Calculated properties

Sc3BiSe4Te2 [Cm] | DFT-LDA | energy of formation -1.26 eV per atom
As3SSc2Y2 [No. 65] | WC (remark: doubtful: it includes the strain energy of another functional's geometry) | energy of formation -1.63 eV per atom
CdIn2SiAs4 [I-42m] | SG4 | energy of formation -0.10 eV per atom
AuNbScTi [No. 99] | GGA-PBEsol | energy of formation -0.28 eV per atom